[MACE-MPA-0 (machine-learned potential)] Co5Pt2 (C2/m): K_0 = 226 GPa
[r2SCAN+D4] tetragonal Cu4Zn5 (#139), (1 1 0) slab, 11.2 Å film: work function φ = 4.50 eV
[PBEsol] monoclinic ordered Sn0.5Ge0.5Se0.5Te0.5 (#6), neutral Se_Te, 32-atom cell: average displacement of first-nearest-neighbor atoms away from the defect site = -0.074 Å, greatest distance moved by any host atom = 0.160 Å
[r2SCAN] orthorhombic Ba2CdBi2 (#36): ΔE_f = -0.96 eV/atom
[optB86b-vdW] PdAuAl4, (101) film, about 14 Å thick ({111} on the underlying cubic axes) (remark: doubtful): density of states N(E) averaged over approximately E_F ± 0.2 eV = 0.431 states/eV per atom
[HSE06] trigonal Mg3CuAl3Ge2 (#157), Sb_Ge, 1 in 6: density of states N(E) averaged over approximately E_F ± 0.4 eV = 0.234 states/eV per atom
[r2SCAN+D3(BJ)-ATM] monoclinic PdNb2S6 (#12), Bi_S (site 2 of 3), 1 in 18: ΔE_sub = 2.08 eV
[r2SCAN] orthorhombic ordered Sc0.5Al0.5N (#26), Fe_Al, 1 in 8 (remark: doubtful: it includes the strain energy of another functional's geometry): ΔE_sub = 3.03 eV
[PBEsol] hexagonal YMnC2 (#194), Ge_C, 1 in 16: density of states N(E) averaged over approximately E_F ± 0.4 eV = 0.519 states/eV per atom, degree of spin polarisation around E_F = 10.25 %, net spin magnetic moment per cell = 13.62 Bohr magnetons, highest spin moment of any atom = 2.132 Bohr magnetons
[HISS] tetragonal BaZnAlSi2 (#119): density of states N(E) averaged over approximately E_F ± 0.4 eV = 0.299 states/eV per atom
[optB88-vdW] rhombohedral TaS2 (#166), Zn_Ta, 25% Zn: density of states N(E) averaged over approximately E_F ± 0.4 eV = 0.580 states/eV per atom
[LDA] ZrGaAl (Pnma), neutral Al-on-Zr antisite, 24-atom cell, from the pure elements (remark: doubtful: it includes the strain energy of another functional's geometry): ΔE_f = 2.98 eV
[PBEsol+DMFT] tetragonal NbCo2Al3 (#123): highest long-lived on-site d-electron moment in the paramagnetic (PM) phase = 0.218 Bohr magnetons, maximum instantaneous local moment of a d shell = 1.716 Bohr magnetons, effective mass enhancement = 1.375
[HSE06] Cu2CdGeTe4 (I-42m), Cr substituting for Cu, 1 in 8: theoretical largest eigenvalue gap in the neighborhood of the Fermi level = 0.317 eV, theoretical occupied-unoccupied gap = 0.285 eV, net spin magnetic moment per cell = 4.998 Bohr magnetons, highest spin moment of any atom = 4.062 Bohr magnetons
[HSE06] tetragonal Ti5V3N2 (#139): density of states N(E) averaged over approximately E_F ± 0.4 eV = 0.443 states/eV per atom, polycrystalline shear modulus in the Voigt-Reuss-Hill approximation = 120.3 GPa, aggregate Young's modulus Y (VRH) = 301.9 GPa, highest zone-center phonon frequency of the computed cell = 669.9 cm-1, isotropic Poisson ratio (VRH) = 0.255, aggregate compressional wave velocity V_P = 8.337 km/s
[HISS] GaAlAsSb (Pmm2), (100) surface, 6.3 Å film: EA = 4.70 eV
[WC] tetragonal CoIn5 (#140), (1 0 0) slab, 3.5 Å film (remark: doubtful: the smearing may have much effect on the result): magnetic moment = 0.03 μ_B/atom
[rev-vdW-DF2] trigonal MgY2Rh3 (#164), (10-10) slab, 12.1 Å film (remark: doubtful: it includes the strain energy of another functional's geometry): γ_surf = 1.73 J m⁻²
[HSE12] monoclinic Al6PAs4Sb (#6): theoretical largest eigenvalue gap in the neighborhood of the Fermi level = 1.728 eV, theoretical occupied-unoccupied gap = 1.728 eV
[rMS-RPBEl] hexagonal VNiGa (#194): theoretical E_g = 0.00 eV
[HSE06] cubic Co3Si7 (#229): theoretical largest eigenvalue gap in the neighborhood of the Fermi level = 0.455 eV, theoretical occupied-unoccupied gap = 0.455 eV
[HSE06] orthorhombic SrCaInN (#63), Ba_Ca, 1 in 8: density of states N(E) averaged over approximately E_F ± 0.4 eV = 0.226 states/eV per atom
[PBEsol] rhombohedral ordered Sc0.8In0.2N (#166), neutral V_N (site 3 of 3), 30-atom cell, from the pure elements: ΔE_f = 1.95 eV
[TM] HfZr4NbN6 (P3m1): density of states N(E) averaged over approximately E_F ± 0.4 eV = 0.345 states/eV per atom
[HLE17] orthorhombic ordered Ta0.75Nb0.25W (#47), Sc_Ta (site 1 of 2), 8.33% Sc: density of states N(E) averaged over approximately E_F ± 0.4 eV = 0.843 states/eV per atom
[HSE06] tetragonal In2GaP2Sb (#119), Cd_In, 1 in 10: theoretical largest eigenvalue gap in the neighborhood of the Fermi level = 0.316 eV, theoretical occupied-unoccupied gap = 0.000 eV
[PBEsol] Zr3Mn3Ge2Si, (10-10) film, about 11 Å thick (on the ordered crystal's own axes), with Ga for the outermost Ge: density of states N(E) averaged over approximately E_F ± 0.2 eV = 0.916 states/eV per atom, degree of spin polarisation around E_F = -11.82 %, highest spin moment of any atom = 2.686 Bohr magnetons
[HSE06] tetragonal Mg6ZnGa (#139), Tl_Ga, 1 in 5 (remark: doubtful): density of states N(E) averaged over approximately E_F ± 0.4 eV = 0.334 states/eV per atom
[HSE06] YPt5Pd2 (Pbam), Cu substituting for Pd, 1 in 8: ΔE_sub = -0.07 eV
[SOGGA11] rhombohedral ScPO3 (#160) (remark: doubtful): electron band mass = 4.50 m₀
[PBEsol] monoclinic La2Ni (#12), neutral O_i, 30-atom cell: density of states N(E) averaged over approximately E_F ± 0.4 eV = 1.130 states/eV per atom
[PBEsol] fluorite-type AuIn2, Cr_Au, 1 in 8: ΔE_sub = 2.15 eV